DFT results

Calculations on a C-on-Si antisite neighboring a Si-on-C antisite in 4H-carborundum (4H polytype, charge +1, spin 1/2, on the hexagonal site of C and the quasi-cubic site of Si, about Cs symmetry) with PBEsol on HSE06 geometries yield a spin population summed over all C atoms of 0.53 electrons and a spin population summed over all Si atoms of 0.47 electrons.

Calculations on substitutional Fe in C (carbon) (Fd-3m, #227) (charge -1, spin 1/2, about C3v symmetry) with r²SCAN on HSE06 geometries yield a spin population summed over all C atoms of 0.41 electrons and a spin population summed over all Fe atoms of 0.59 electrons.

Calculations on a substitutional C impurity at the O site neighboring a substitutional Sn impurity at the Hf site in monoclinic hafnium(IV) oxide (P2<sub>1</sub>/c, #14) (charge +1, spin 1/2, on the O site with 3 Hf at a mean 2.08 Å, about C1 symmetry) with DD-PBE0 on HSE06 geometries (remark: this charge is never the stable one) yield a spin population summed over all C atoms of 0.68 electrons, a spin population summed over all Hf atoms of 0.11 electrons, a spin population summed over all O atoms of 0.22 electrons and a spin population summed over all Sn atoms of -0.01 electrons.